Compound; Space group; System; Method; Result; lab value
CaNiAs2; I-4m2; -; r2SCAN; "L* (CIELAB colour) 70; a* (CIELAB colour) -3; CIELAB yellow-blue coordinate b* -2; CIELAB chroma C* 3"; -
alpha-Pb3V2O8; C2; -; r2SCAN; "avg. Bader vol. (Pb) 21.6 Å^3; avg. Bader vol. (V) 7.4 Å^3; avg. Bader vol. (O) 14.9 Å^3"; -
AgSbP2S6; P-1; -; r2SCAN+rVV10; "S 3p orbital occupancy per atom 4.5; barycentre of the filled part of the S 3p band referenced to the valence band edge Ev -2.99 eV"; -
MgGaAlO4; P4122; -; r2SCAN; "electron DOS mass mde 0.36 m_e; NC (300 K) 5.3e+18 cm^-3; energy of the next conduction band above the lowest one 2.10 eV; hole mass 2.5 m_e; mdh* 9.1 m_e; effective density of states in the valence band at 300 K 6.9e+20 cm^-3"; -
Ta4MoSe10; Cm; -; r2SCAN+rVV10; "d(log moment)/d(log volume) 0.47; hydrostatic bulk modulus 37.5 GPa"; -
C13H12N2O4; P21; -; r2SCAN+rVV10; "m*h,a 3.8 m_e; hole effective mass along b 21 m_e"; -
Be2AmSi2O7; Pmn21; -; r2SCAN; "energy above the ground-state hull 12 meV per atom; crystal binding energy relative to isolated atoms 6.29 eV per atom; crystallographic density Dx 5.57 g/cc; SOC-corrected formation energy -3.007 eV per atom"; -
Ta2Ru3Rh3; Pmmm; -; r2SCAN; DOS at the Fermi level 0.89 per eV per atom; -
Hf4In2BN; P-3m1; -; r2SCAN; "L* (CIELAB colour) 77; a* (CIELAB colour) -2; CIELAB yellow-blue coordinate b* 4; CIELAB chroma C* 4"; -
argentic nitrate (Ag(NO3)2); P21/c; -; r2SCAN+rVV10; "elastic constant C44 29.0 GPa; elastic constant C55 11.9 GPa; elastic constant C66 10.0 GPa; elastic constant C15 -1.8 GPa; elastic constant C25 -5.7 GPa; elastic constant C35 1.5 GPa"; -
La2Al2I; P63/mmc; -; r2SCAN+rVV10; "unscreened Drude plasma frequency ħω_p 2.91 eV; lowest of the three principal unscreened plasma energies 1.23 eV; lowest volume plasmon energy Ep 13.55 eV; −ε1/ε2 at 633 nm 0.01; solar absorptance of an opaque sample 53 %; visible transmittance T_vis at a film thickness of 10 nm 38 %"; -
Cu9GaAl2; P4/mmm; -; r2SCAN; "plasma frequency ωp 8.38 eV; rms electron group velocity at EF 10.7 ×10⁵ m/s; resistivity–mean free path product (ρλ) 7.72 ×10⁻¹⁶ Ω m²; ωp,min 8.33 eV; largest intraband plasma frequency 8.40 eV; ρ0λ along the best axis 7.72 ×10⁻¹⁶ Ω m²"; -
La5NiZn4; P4/mmm; -; r2SCAN; "L* (CIELAB colour) 82; a* (CIELAB colour) -6; CIELAB yellow-blue coordinate b* 1; CIELAB chroma C* 6"; -
RbAl(NH2)4; P4/n; -; r2SCAN+rVV10; enthalpy of formation -0.6 eV per atom; -
Ga2Al2As2O9; Pbam; -; r2SCAN shifted to the HSE06 gap; "long-wavelength refractive index 1.86; high-frequency relative permittivity 3.45; refractive index at 589 nm 1.89; birefringence Δn at long wavelengths 0.013; double refraction for 589 nm light 0.017; Abbe number 39"; -
C3H5N3O5Sr; Ima2; -; r2SCAN + spin-orbit coupling; "spin-orbit-induced spin splitting in the valence band 1 meV; energy separation of the spin-split conduction bands 0.00 meV"; -
Na2SiS3; P21/c; -; r2SCAN shifted to the HSE06 gap; "n (λ = 589 nm, E at 36° to c) 2.04; refractive index n at 12° from [100] (λ = 589 nm) 2.06; refractive index at 589 nm for light polarized along b 2.07"; -
Y5SeS4; C2/m; -; r2SCAN; DOS at the Fermi level 0.45 per eV per atom; -
C13H10Br2N2; C2/c; -; r2SCAN+rVV10; CBM effective mass 2.90 m_e; -
CaCe2Se4; I-42d; -; r2SCAN+rVV10; "dNN(Ca–Se) 2.97 angstrom; dNN(Ce–Se) 2.99 angstrom"; -
Mn3Fe2Ti(PO4)6; P1; -; HSE06; computed bandgap 1.2 eV; -
Zr3VRu4; P4/mmm; 99Ru Mössbauer spectrum; r2SCAN; average Mössbauer isomer shift (IS) referenced to ruthenium metal -0.03 mm/s; -
Ti2FePdPt2Al2; P-4m2; -; r2SCAN; "Ti 3d orbital occupancy per atom 2.8; occupied Ti 3d band centre relative to EF -2.68 eV; Fe 3d orbital occupancy per atom 6.9; occupied Fe 3d band centre relative to EF -2.01 eV; Pd 4d orbital occupancy per atom 9.3; occupied Pd 4d band centre relative to EF -3.94 eV"; -
Ba2Zn3Al4Ge; P-4m2; -; r2SCAN; enthalpy of formation -0.3 eV per atom; -
CaInGaBi; Pmmm; -; r2SCAN+rVV10; product of resistivity and electron mean free path along the least favourable axis 13.7 ×10⁻¹⁶ Ω m²; -
CuSbSe; Pnma; -; r2SCAN; "solar absorptance of an opaque sample 60 %; visible transmittance T_vis at a film thickness of 10 nm 34 %; energy width ΔE of the hyperbolic window 0.00 eV; average interband ε₂ between 800 and 2500 nm 9.0"; -
Fe2AlB2; Cmmm; -; r2SCAN; "real part of the dielectric constant at a wavelength of 633 nm 8.5; imaginary part of the dielectric function at 633 nm 16"; -
Ni4BP; C2/c; -; r2SCAN; "energy width ΔE of the hyperbolic window 0.00 eV; average interband ε₂ between 800 and 2500 nm 31"; -
alpha-zinc borate phosphate; -; -; r2SCAN; "shear elastic modulus 37.8 GPa; Young's modulus E 101 GPa; Poisson's coefficient ν 0.34; crystallographic density Dx 4.42 g/cc; hydrostatic bulk modulus 103 GPa; universal elastic anisotropy index 1.3"; density 4.442 g/cm³ (monoclinic, calculated from X-ray cell)
Tl2PmDyS4; P2/m; -; r2SCAN+rVV10; enthalpy of formation -1.7 eV per atom; -
CsScInCl6; P312; -; r2SCAN+rVV10; hole effective mass in the ab plane 8.3 m_e; -
V12Ga3Si; Pmmm; -; r2SCAN; DOS at the Fermi level 1.19 per eV per atom; -